First-principles data

We ran ωB97M-V//ωB97X-D3(BJ) on e + CHF=CH → C2H2 + F+ + 2e (dissociative ionization, gas phase) (parent molecule: 2-fluorovinyl radical) (remark: not checked against measurements) and found that its minimum energy thermochemically required for the reaction at 0 K is 19.40 eV.
We ran r2SCAN + T-matrix and Boltzmann transport on interstitial H in zinc-blende GeSi [F-43m] (ordered model, charge +1, no free-carrier scattering, 1e20 defects/cm³) (remark: this method missed its lab check on dopants that give free carriers; the real, disordered material conducts heat much less well; rough, as an atom is too loosely held to be harmonic) and found that its relative decrease in lattice thermal conductivity κ_L at 300 K is 31 % and its 300 K thermal resistivity rise due to defects is 3.6 m K/kW.
When the gas-phase reaction Sn(NEt2)4 → SnH(NEt2)3 + EtN=CHMe is calculated with r2SCAN-D4//PBE0-D3(BJ) (remark: not checked against measurements), the enthalpy of activation, ΔH‡, at T = 298 K for one step is 185.6 kJ/mol.
When a free-standing (100) slab of cubic (Fm-3m) HfO2 with 6 cation layers (bare, held to its symmetry) is calculated with r2SCAN+rVV10 (remark: not checked against measurements), the parent-crystal ΔE vs. bulk monoclinic (P21/c) is 203.1 meV per cation.
When gaseous GeEt⁻ (triplet, anion of: ethylgermanium) is calculated with PBE0-D3(BJ)//ωB97X-D3(BJ) (remark: the singlet is spin-contaminated, so the true gap is probably about twice this), the relative electronic energy of the singlet (triplet = 0) is 0.23 eV.
When a surface In atom (bonded to 4 O, and to C of the adsorbate; 1.1 Å below the adsorbate-free surface's top heavy atom) beside intact adsorbed AlMe3 on bare amorphous InGaZnO4 (coverage 0.86 per nm²) is calculated with r2SCAN+rVV10 (remark: one small patch, and a learned potential made the glass; at best metastable, as a reacted form is lower), the In-O bond length (min) is 1.98 Å, the distance from In to its farthest bonded O neighbor is 2.41 Å and the In–C bond length to the adsorbate is 2.45 Å.
Measurements on Co (fcc, Fm-3m) find a vacancy formation energy of 1.25 eV (polycrystal, 833 to 1333 K, inferred from quenched-in internal friction, attribution to single vacancies uncertain, quenching). We ran r2SCAN on rescaled RPBE geometries on a neutral Co vacancy in Co [Fm-3m] (ferromagnetic) (remark: not checked against measurements; this functional tends to overestimate metals' moments) and found that its E_form is 1.73 eV.
When a surface Zr atom (bonded to 6 O, and to O of the adsorbate; 1.8 Å below the adsorbate-free surface's top heavy atom) beside reacted acetylacetone (enol) (split into C5H7O2 (on Zr) and H (on O)) on OH-terminated m-ZrO2(-111) (4.5 bridging OH nm⁻²) (coverage 0.75 per nm²) is calculated with PBEsol ΔSCF on r2SCAN+rVV10 geometries (remark: its lab check passed, but had no case like this; other products may be lower; less sure for a transition metal in a compound), the E_B(Zr 3d5/2) − E_B(substrate Zr 3d5/2) is 0.12 eV.
When Co(CH3NC(CH3)NCH2) adsorbed on Co/Si-terminated CoSi(100) precovered with 6.8 SiCl per nm² (1.17 nm² cell) is calculated with rev-vdW-DF2 (remark: the layer has a lower arrangement that the search missed), the minimum adsorbate–surface Co–Si distance is 2.23 Å, the d_min(Co_ads-Co_surf) is 2.60 Å, the minimum adsorbate–surface C–Si distance is 1.95 Å, the minimum adsorbate–surface N–Co distance is 1.89 Å, the maximum C-N bond length within the adsorbate is 1.46 Å and the C–C bond distance in the adsorbate is 1.50 Å.
We ran r2SCAN+rVV10 on Sn4/Cu(111) (lowest form found, unreacted with the surface) (remark: this method missed its lab check; a larger cell may hold a lower, longer shape) and found that its energy gain per atom on clustering of isolated adatoms (positive if clustering is favorable) is 0.36 eV, its energy required to detach a single atom from the cluster onto the bare surface as an isolated adatom is 0.58 eV, its binding energy per atom relative to free atoms (positive = bound) is 3.97 eV and its dissociation energy into adsorbed 2-atom and 2-atom clusters is 0.72 eV.
We ran BEEF-vdW + harmonic transition-state theory on rescaled rev-vdW-DF2 geometries and vibrations on outward migration of oxygen at Rh(100) (the most weakly bound atom of an adsorbed layer of 10.4 O atoms/nm² (6 per cell), with the others left on the surface, from its most stable site up to 2.15 Å deep to that on the surface) (remark: not checked against measurements; the layer reconstructs the surface, and other reconstructions may be lower) and found that its log10 k (k in s⁻¹) at 200 °C is 10.0, its log10 k (k in s⁻¹) at 300 °C is 10.5 and its log10 k (k in s⁻¹) at 400 °C is 10.9.
We ran r2SCAN+rVV10 on MoO2Cl2 adsorbed on a full inhibitor layer of butylphosphonic acid (bound by BuPO3H2 → PC4H10O3* + ½ H2; 5.9 per nm²), less one molecule per cell, on bare Mo(110) (1.54 nm² cell) (remark: not checked against measurements; the adsorbed precursor has a lower state, perhaps behind a barrier; the adsorbed precursor is ionized, so this holds only at about one per cell; the reference layer relaxed to a lower form) and found that its E_ads of the molecule (negative = bound) is -1.17 eV.
When a N dopant on an O site paired with the H interstitial (N_O–H_i) in sapphire (alumina) (charge +1, spin 1/2, about C1 symmetry, nucleus: Al with 5 O at 1.82 to 2.01 Å and 1 N at 2.18 Å, 2.18 Å from the atom with the most spin) is calculated with DD-PBE0 on HSE06 geometries (remark: the isotropic part lacks core polarization), the isotropic ²⁷Al HFCC is -17.4 MHz and the ²⁷Al anisotropic hyperfine constant b (A∥ = a + 2b) is 2.19 MHz.
We ran PBEsol (partly with r2SCAN force constants) + T-matrix and Boltzmann transport on a Ta dopant on a C site (Ta_C) in 4H-silicon carbide (4H polytype, quasi-cubic (k) C site, charge +1, Ta relaxed off the site, no free-carrier scattering, 1e20 defects/cm³) (remark: the same calculation in r2SCAN missed its lab check on dopants that give free carriers; the defect's scattering is probably a little low; from a small supercell, whose images affect the defect strongly) and found that its avg. phonon-defect relaxation rate 1/τ_def (f = 2 THz) is 7.4 ns⁻¹, its avg. phonon-defect relaxation rate 1/τ_def (f = 3 THz) is 320 ns⁻¹, its avg. phonon-defect relaxation rate 1/τ_def (f = 4 THz) is 390 ns⁻¹, its avg. phonon-defect relaxation rate 1/τ_def (f = 6 THz) is 130 ns⁻¹, its avg. phonon-defect relaxation rate 1/τ_def (f = 8 THz) is 210 ns⁻¹ and its avg. phonon-defect relaxation rate 1/τ_def (f = 12 THz) is 170 ns⁻¹.
When tris(tert-butoxy)(hydroxy)silane adsorbed on non-crystalline SiO2 with 4.1 surface OH groups per square nanometer (1.45 nm² cell) is calculated with HSE06-D3(BJ)//r2SCAN+rVV10 (remark: not checked against measurements; one patch of a glass that a learned potential made; the slab has a lower form), the E_ads of the molecule (negative = bound) is -1.63 eV.
When the reaction Hf(NMe2)4 → Hf(NMe2)3* + NMe2* (Hf(NMe2)4 = tetrakis(dimethylamido)hafnium) at a full inhibitor layer of acetic acid (bound by AcOH + OH* → C2H3O2* + H2O; 5.6 per nm²) on Cu2O(100) with 5.6 bridging OH per nm² (a model of copper's native oxide) (1.43 nm² cell) is calculated with HSE06-D3(BJ)//r2SCAN+rVV10 (remark: not checked against measurements; a surface atom is drawn up, over an unknown barrier; in the adsorbed product the ligand only bridges to the surface; its electronic state is in doubt), the E(adsorbed products) − E(separated reactants) is 2.45 eV.
When an In atom (bonded to 4 O at 2.03 to 2.11 Å) in a-In–Ga–Zn–O with cation ratio In:Ga:Zn = 4:2:3 (defect-free, quenched sample 1) is calculated with DFT-r2SCAN (remark: such values missed their lab check, which had only other elements; a learned potential made the glass), the C_Q(¹¹⁵In) is 367 MHz and the EFG asymmetry parameter η is 0.78.
When an isolated V⁰–Hg⁰ atom pair (lowest electronic state found, spin-unrestricted) is calculated with scalar-relativistic r2SCAN, the N↑ − N↓ at 1.3 Å separation is 5, the N↑ − N↓ at 1.4 Å separation is 5, the N↑ − N↓ at 1.5 Å separation is 5, the N↑ − N↓ at 1.6 Å separation is 5, the N↑ − N↓ at 1.8 Å separation is 5 and the N↑ − N↓ at 2 Å separation is 5.
When an O atom (neighbours Zn at 1.92 Å (which has 4 O), Zn at 1.93 Å (3 O), Zn at 2.00 Å (4 O), Zn at 2.03 Å (3 O); 2.46 Å from the defect) at an O vacancy holding one H (charge +1; as H on metal; the missing O was bonded to 4 Zn; nearest metals Zn at 1.7 Å, Zn at 2.1 Å, Zn at 2.7 Å, Zn at 2.7 Å and Ga at 3.2 Å) in amorphous oxide of Ga and Zn in the atomic ratio 1:5 is calculated with HSE06 on r2SCAN geometries (remark: such values missed their lab check; a learned potential made the glass), the NQCC C_Q for ¹⁷O is -2.02 MHz and the EFG asymmetry parameter η is 0.44.
When C2H2 on Ru(0001) is calculated with rev-vdW-DF2, the minimum adsorbate–surface C–Ru distance is 2.14 Å, the C–H bond distance in the adsorbate is 1.10 Å and the C–C bond distance in the adsorbate is 1.43 Å.
When As on Si's site in β-Si3N4 [P63/m] (in its lowest form at each charge) is calculated with DFT-HSE06 (remark: not checked against measurements), the relaxation volume ΔV_rel of the -3 charge state, Fermi energy at the valence band edge is 9.3 Å3, the relaxation volume (charge state -3, electron reservoir at the CBM) is 2.7 Å3, the ∂E^f/∂ε_biax, (001) plane, tensile ε > 0, q = -3, E_F = VBM is -235 meV/%, the dE_f/dε for uniaxial stress ∥ [100] (ε > 0 in tension, q = -3, E_F = E_VBM, min. over orientations) is -137 meV/% and the max ∂E_form/∂ε for [100] uniaxial stress, tension positive, maximum taken over orientations, charge state q = -3, ε_F = VBM is -23 meV/%.
When the gas-phase reaction Mo(C2Me2)(CO)5 → Mo(C2Me2)(CO)4 + CO (C2Me2: 2-butyne) is calculated with a collision-limit estimate on ωB97M(2)//PBE0-D3(BJ) (remark: not checked against measurements), the upper limit of log10 k∞ (k∞ in s⁻¹) at 200 °C is 6.9, the upper limit of log10 k∞ (k∞ in s⁻¹) at 300 °C is 8.7 and the upper limit of log10 k∞ (k∞ in s⁻¹) at 400 °C is 10.0.
When Ni2Al3 [P-3m1] (0.2 at.% excess Al) is calculated with PBEsol + transition-state theory with r2SCAN vibrations (remark: the same calculation in r2SCAN missed its lab check on diffusion in compounds; leaves out a mechanism that could be faster; a lower path may exist), the activation energy for net-transport (non-tracer) diffusion of whole formula units in the basal plane at 300 °C is 2.88 eV, the base-10 logarithm of the in-plane (basal) formula-unit diffusion coefficient for net, non-tracer transport, in cm²/s, at 100 °C is -41.5, the base-10 logarithm of the in-plane (basal) formula-unit diffusion coefficient for net, non-tracer transport, in cm²/s, at 300 °C is -28.2 and the base-10 logarithm of the in-plane (basal) formula-unit diffusion coefficient for net, non-tracer transport, in cm²/s, at 400 °C is -24.4.
When CHNH2 adsorbed on Si/Ti-terminated C54-TiSi2(131) (axes a < b < c) is calculated with rev-vdW-DF2 (remark: this method missed its lab check), the reaction energy to form it from the gases CH4, NH3 and H2 is 0.37 eV.
We ran r2SCAN+rVV10 on lanthanum-doped wurtzite Al0.67Sc0.33N (8.33% of cation sites) ((0001) film at -1% biaxial strain, one quasi-random Al28Sc16La4N48 cell) and found that its calculated density is 3.856 g cm⁻³, its effective polar optical phonon frequency in the plane normal to c is 544 cm⁻¹ and its effective polar phonon frequency (∥ c) is 451 cm⁻¹.
When the first transition state for Ge-Sn bond cleavage by F⁻ in the GeSn cluster model GeH3-SnH3 in water (3 further explicit waters, etchant at 1 mol/L, direct path with no adduct; at this point: Ge-F forms, Ge-O forms and Ge-Sn breaks) is calculated with ωB97M-V/SMD//B3LYP-D4, the IAO partial charge of the central Ge is 0.86 e and the q_IAO(leaving Sn) is -0.25 e.
We ran rev-vdW-DF2//r2SCAN+rVV10 on the etch step *WO2 + *Cl → WO2Cl(g) (the W is an adatom, and takes Cl from the terrace) on W(110) with 3.5×10¹⁴ Cl/cm² on its terrace (1.13 nm² cell) (remark: not checked against measurements; the open-shell product is less sure) and found that its ΔE_rxn including desorption of the products is 5.77 eV and its energy to desorb the gaseous product is 5.29 eV.
When Si on Ge's site next to interstitial H in rutile GeO2 [P42/mnm] (charge +1, atom: Si with 6 O at 1.71 to 2.04 Å, part of the defect) is calculated with DFT-r2SCAN, the QTAIM atomic charge of Si in the ground state is 3.24 e.
We ran DFT-PBEsol on perovskite SrTiO3 with 4 Ca for Sr in 8 formula units (one quasi-random cell, (001) film at -2% biaxial strain, space group P42mc, pseudocubic axes a ≤ b, single domain at 0 K and fixed strain) (remark: the same calculation in r2SCAN+rVV10 missed its lab check; the perovskite cell's tilts and polarity may come from its cation order; for one orientation of the dopants; the cell is polar, so this may be a frozen ferroelectric's response; omits the quantum motion that keeps real SrTiO3 non-polar) and found that its cross-plane relative permittivity ε_r from the D–E chord between ±1 MV/cm is 34.0, its induced out-of-plane polarisation at a field of 1 MV/cm, in the stiffer sense is 2.89 μC cm⁻² and its energy-storage density W at 1 MV/cm normal to the film in the stiffer sense is 1.43 J/cm³.
When a shorted capacitor of tetragonal (P4mm) PbTiO3 (001) between Pt(001) electrodes (17 cation planes thick, ending in PbO, fcc Pt strained to fit the film, abrupt single-domain model, with Sr in place of all the outermost cations at its top interface, polarized away from the top interface) is calculated with LDA on r2SCAN+rVV10 geometries (remark: not checked against measurements), the out-of-plane electric field E_film (negative if opposed to the polarization P) is -1.9 MV/cm.
When an O atom (neighbours Ga at 1.81 Å (which has 4 O), Zn at 1.98 Å (5 O), In at 2.09 Å (5 O); 2.96 Å from the defect) at an O vacancy (charge +2; the missing O was bonded to 3 In and 1 Ga; nearest metals Ga at 2.1 Å, In at 2.3 Å, In at 2.4 Å, In at 2.8 Å and Zn at 2.9 Å) in a-In–Ga–Zn–O with cation ratio In:Ga:Zn = 3:2:1 is calculated with r2SCAN ΔSCF (remark: not checked against measurements; a learned potential made the glass; includes a lasting rearrangement of the glass; without the cell's charged background, about 0.2 eV higher per unit of positive charge), the E_B(O 1s) − ⟨E_B(O 1s, defect-free film)⟩ is -0.46 eV.
When an isolated P⁰–Re⁰ atom pair (lowest electronic state found, positive if the Re end is positive) is calculated with scalar-relativistic r2SCAN, the dipole moment at a separation of 0.6 Å is -1.51 D, the dipole moment at a separation of 0.7 Å is 0.19 D, the dipole moment at a separation of 0.8 Å is 0.67 D, the dipole moment at a separation of 0.9 Å is 0.55 D, the dipole moment at a separation of 1 Å is 1.36 D and the dipole moment at a separation of 1.1 Å is 1.47 D.